Computed values

rev-vdW-DF2//r2SCAN+rVV10 gives an α-quartz SiO2(0001) slab with 4.9 HF adsorbed per nm² of its initially bare, Si–O–Si-bridged face (cell area 1.44 nm²) (remark: a rebuilt layer, which a real surface needn't reach) a change in vacuum level on surface modification, aligned to the potential in the slab interior of -0.06 eV.
RPBE//r2SCAN+rVV10 predicts that OH-covered m-HfO2(001) with 7.6 nm⁻² bridge-bonded OH, after one-for-one Cl-for-OH exchange of 1.9 OH nm⁻² (cell area 1.05 nm²) has a change in vacuum level on surface modification, aligned to the potential in the slab interior of 0.27 eV.
HSE06//r2SCAN+rVV10 predicts that the clean AlN(10-10) surface after uptake of 8.6 H atoms/nm² (cell area 0.93 nm²) has a change in vacuum level on surface modification, aligned to the potential in the slab interior of 0.85 eV.
RPBE//r2SCAN+rVV10 gives HF adsorbed on clean Si(100)-p(2×2) with tilted dimers, 0.8 molecules nm⁻² (cell area 1.18 nm²) (remark: r2SCAN+rVV10 missed its lab check on level shifts) a change in vacuum level on surface modification, aligned to the potential in the slab interior of 0.11 eV.
HSE06//r2SCAN+rVV10 gives (0001) surface of fluorinated α-Al2O3, 15.3 bridging fluorine atoms per nm², with a further 2.9 HF per nm² adsorbed (cell area 1.37 nm²) (remark: a rebuilt layer, which a real surface needn't reach) a change in vacuum level on surface modification, aligned to the potential in the slab interior of -0.29 eV.
rev-vdW-DF2//r2SCAN+rVV10 gives the clean rutile TiO2(110) surface after O → 2 Br exchange at 5.2 O sites per nm² (cell area 1.15 nm²) (remark: a rebuilt layer, which a real surface needn't reach; sensitive to the slab's thickness) a change in vacuum level on surface modification, aligned to the potential in the slab interior of 0.72 eV.
rev-vdW-DF2//r2SCAN+rVV10 gives β-Si3N4(0001) with 6.0 F and 6.0 NH per nm², after adsorbing 0.7 HF per nm² (1.50 nm² cell) a change in vacuum level on surface modification, aligned to the potential in the slab interior of 0.09 eV.